According to RPBE//r²SCAN+rVV10, the reaction CBr4(g) → CBr3* + Br* (dissociative adsorption; CBr3 goes to the Ga atom and Br to the N atom) at two bonded surface atoms (bare Ga and bare N) on bare GaN(10-10) (slab model with a 1.32 nm² lateral cell) (remark: not checked against measurements) has an adsorption energy before reaction (negative if bound) of -0.04 eV and a reaction energy (from the separated reactants to the product) of -0.15 eV.